compound  symmetry  system  functional  electron affinity χ [eV]
monoclinic AgCdGaTe3 (010)  Cm, no. 8  thickness t = 6.7 Å  r²SCAN  3.9